First-principles data

* bare, unpassivated (110) RuAl, surface Al atom (bonded to 6 Ru and 4 Al, and to F of the adsorbate; level with the adsorbate-free surface's top heavy atom) beside intact adsorbed BF3, 1.00 nm⁻² coverage: PBEsol ΔSCF on r2SCAN+rVV10 geometries (remark: its lab check passed, but had no case like this; its calibration, in a metal, may not carry over) core-level Al 2p3/2 binding energy (from the Fermi level, calibrated to one measured line) 72.34 eV